Computed values

Compound, System, Functional, Remark, "Reaction energy of filling the O vacancy (negative if favourable) (from ½Cl2, charge 0 when empty and +1 when filled, Fermi level at the conduction band minimum) [eV]", "Reaction energy of filling the O vacancy (negative if favourable) (from ½Cl2, charge +2 when empty and +1 when filled, Fermi level at the conduction band minimum) [eV]"
Cl_O in a-InGaZnO₄ (cooling rate 3 K/ps), "O site with bonds of 1.85 Å to Ga, 1.96 Å to Zn, and 2.16 and 2.38 Å to In before substitution", HSE06 (relaxed in HSE06), a learned potential made the glass; not checked against measurements; one site in one model, -0.54, -2.25